DFT results

stannite HgCu₂SiTe₄, Ag_Hg, site fraction 1/5 by DFT-HSE06 (remark: doubtful) => ΔE_sub 0.40 eV
VNa₂KO₄ [I-42m, No. 121] by DFT-r2SCAN => average volume per atom 14.9 Å³ per atom
NbRhPtCu [I-4m2], (100) surface, 7.8 Å film by r2SCAN+D3(BJ)+SOC => work function φ 4.66 eV
Al₃InP₃As [Pmm2, No. 25] by vdW-DF3-opt2 => calculated largest spacing between adjacent energy levels near the Fermi level 1.371 eV, calculated HOMO-LUMO gap 1.371 eV
In₂AuBa₈(001) slab [C2/m, No. 12], 7.6 Å slab by vdW-DF2 (remark: doubtful: it includes the strain energy of another functional's geometry) => surface formation energy 0.73 J/m²
Zr6SnBi2 [P31m] by MS1 => DOS near EF (about ±0.4 eV) 0.665 states/eV per atom
ordered InP₀.₂As₀.₈ [I4/mmm, No. 139] by MACE-MPA-0 (machine-learned potential) (remark: without LO-TO splitting) => highest optical phonon frequency at Γ 217 cm^-1
BiCuO₃(001) slab [P2₁/c, No. 14], 12.6 Å slab by MACE-MPA-0 (machine-learned potential) => surface formation energy 0.29 J/m²